Simulation summary

stannous pyrophosphate [P2_1/c], with the lattice vectors of Cu2P2O7
functional: r²SCAN
m_h* (harmonic average over directions): 0.977 m₀

SiC2N4 [Pn-3m], +1% biaxial strain in the (001) plane
functional: r²SCAN
remark: doubtful
m_h* (harmonic average over directions): 0.867 m₀

ordered Hf0.75Zr0.25O2 [I-42m], +2% equibiaxial strain in (001), other strain components zero
functional: DFT-LDA
remark: doubtful
m_h* (harmonic average over directions): 1.412 m₀

C5FeS5 [C2/c]
functional: rVV10
m_h* (harmonic average over directions): 1.869 m₀